At the r2SCAN level, the cubic scandium(III) nitride (001) surface (4.5 Å thick) shows an IP of 3.42 eV. According to HSE06, Ga-site Cd (site 4 of 4) in a sheet of Ga4Se3S (1/16 substitution) (remark: doubtful) has an IP of 6.24 eV. At the PBEsol level, the Mg3CdO4 (010) surface (space group C2/m) (7.7 Å thick) shows an IP of 4.35 eV. At the HSE06@PBE level, the (110) surface of 3C-SiC (space group F-43m) (6.2 Å film, hydrogen-capped) shows an IP of 5.76 eV. At the PBE level, the (11-20) surface of In2Ga2AlAs5 (space group R3m) (8.4 Å film) shows an IP of 5.01 eV. According to PBEsol, the zirconium titanate (110) surface (space group Pmc21) (3.6 Å thick) has an IP of 7.43 eV. At the HSEsol level, a free-standing 2D crystal of MnPtS4 shows an IP of 6.58 eV. At the PBEsol level, the (11-20) surface of CuPt-ordered InGaP2 (space group R3m) (6.0 Å film) shows an IP of 5.30 eV. According to r2SCAN, the InAlSb2 (11-20) surface (space group R3m) (9.0 Å thick) has an IP of 4.96 eV. At the vdW-DF-cx level, the copper silver sulfide (010) surface (space group Cmcm) (10.1 Å thick) shows an IP of 5.05 eV. At the PBEsol+D3 level, a sheet of Sb4S3SeTe2 (remark: doubtful) shows an IP of 5.15 eV. According to PBE+D3(BJ), a sheet of MgSn3O4 (space group I4mm) (2 layers) (remark: doubtful) has an IP of 4.17 eV. At the PBEsol level, a sheet of In4Te3S (remark: doubtful) shows an IP of 5.49 eV. According to PBEsol, the MgZnO2 (100) surface (space group Pmn21) (8.2 Å thick) has an IP of 5.75 eV. According to SCAN, a free-standing 2D crystal of boron monophosphide (space group P63/mmc) (2-layer stack) has an IP of 5.38 eV. According to r2SCAN, a neutral Se antisite on the Ga site (next to 1 Al, 2 S and 1 Se) in a sheet of AlGa5Se3S3 (36-atom simulation cell) (remark: doubtful) has an IP of 5.89 eV.